{"compound": "low-density amorphous InGaZnO4 (4.75 g/cm³)", "system": "In atom (bonded to 5 O at 2.07 to 2.17 Å), quenched sample no. 5, free of defects", "method": "r2SCAN", "remark": "such values missed their lab check, which had only other elements; a learned potential made the glass", "quadrupole coupling C_Q of ¹¹⁵In [MHz]": 115, "field-gradient asymmetry η": 0.34}